crystal & symmetry & method & total magnetic moment per atom [μB per atom] \\
\hline
ordered Ba$_{0.5}$Ca$_{0.5}$TiO$_{3}$ & No. 107 & HSE06 & 0.00 \\
antiperovskite Y$_{3}$SnC & - & r²SCAN+rVV10 & 0.00 \\
SrGa$_{2}$Te$_{4}$ & No. 66 & r2SCAN & 0.00 \\
Sr$_{2}$CdBr$_{6}$ & No. 147 & r²SCAN+rVV10 & 0.00 \\